Computed values

Formula & Case & Functional & Remark & Result \\
\hline
pair of neutral Tc and Sb atoms in vacuum & lowest potential curve found, separated-atom asymptote set to zero & scalar-relativistic PBE0 & not checked against measurements & E$_{int}$ at R = 2.4 Å -2.169 eV \\
clean amorphous Al$_2$O$_3$ surface & surface O atom (bonded to 2 Al, and to Al of the adsorbate; level with the adsorbate-free surface's top heavy atom) beside intact adsorbed AlMe2Cl, adsorbate coverage of 0.90 per nm² & r2SCAN on r2SCAN+rVV10 geometries & one small patch, and a learned potential made the glass; at best metastable, as a reacted form is lower & Bader charge on O in the ground state -1.67 e; Bader charge on O in the core-hole state, including the charge of the hole -0.95 e \\
a-In-Zn-O (cation ratio In:Zn = 1:1) & O atom (bonded to 1 In and 3 Zn; 3.95 Å from the defect) at interstitial H (charge +1; as a hydroxyl; nearest metals Zn at 2.5 Å, In at 2.6 Å, In at 2.6 Å, Zn at 2.6 Å and Zn at 2.9 Å) & LAK on r2SCAN geometries & such values missed their lab check; a learned potential made the glass; includes a lasting rearrangement of the glass & ¹⁷O quadrupole coupling C_Q (eQV_zz/h) -1.43 MHz \\
an isolated pair of neutral Fe and Rh atoms & lowest electronic state found, relative to the separate atoms & scalar-relativistic r2SCAN & not checked against measurements & E$_{int}$ at R = 0.6 Å 1005.3 eV; E$_{int}$ at R = 0.7 Å 542.1 eV; E$_{int}$ at R = 0.8 Å 305.8 eV; E$_{int}$ at R = 0.9 Å 179.2 eV; E$_{int}$ at R = 1 Å 106.6 eV; E$_{int}$ at R = 1.1 Å 63.13 eV \\
gaseous CoOCl2⁺ & rearranged, cation of: dichlorooxocobalt & ωB97M-V//ωB97X-D3(BJ) & - & 2S+1 (ground state) 5 \\
gas-phase dissociative ionization e⁻ + W(CO)4(NCMe) → W(CO)4 + MeCN⁺ + 2 e⁻ & NCMe: acetonitrile & r2SCAN-D4//ωB97X-D3(BJ) & not checked against measurements & thermochemical threshold E$_{th}$(0 K) 13.38 eV \\
HfCp(NMe2)3 adsorbed on Mo(110), with half a layer of O in threefold hollows (2×1) & undissociated, 0.89 molecules/nm² & r2SCAN+rVV10 & not checked against measurements; at best metastable, as a reacted form is lower in r2SCAN+rVV10 & E$_{ad}$ (negative values indicate attraction to the surface) -2.00 eV \\
[Zr(C$_2$O$_4$)(OH)$_2$(H$_2$O)$_3$](aq) & pentagonal bipyramidal, singlet, ligand bound by 2 carboxyl O; ligand, in any protonation state: oxalate & ωB97M-V/SMD//B3LYP-D4 with no outer waters & - & minimum Wiberg bond order between Zr and a carboxyl O of the ligand 0.45; highest Wiberg bond index for coordination of the ligand's carboxyl oxygen to zirconium 0.47; WBI_min(Zr–OH) 0.82; largest Zr–O(hydroxo) Wiberg bond index 0.92; minimum Zr–water Wiberg bond order 0.30; largest Zr–water Wiberg bond order 0.31 \\